Simulation summary

bare C54-TiSi$_2$(001) slab, bis(cyclopentadienyl)ruthenium adsorbed, in-plane cell area 1.57 nm²; r²SCAN+rVV10 (remark: includes a rearrangement of the surface; the adsorbed molecule has a nearly broken bond; the slab has a lower form); shortest distance from the molecule's Ru to the surface's Si: 2.34 Å; shortest distance from the molecule's H to the surface's Ti: 1.90 Å; shortest distance from the molecule's C to the surface's Ti: 2.36 Å; adsorption-induced elongation of the molecule's longest-stretched Ru-C bond: 84 %; Bader charge of the adsorbate: -0.99 e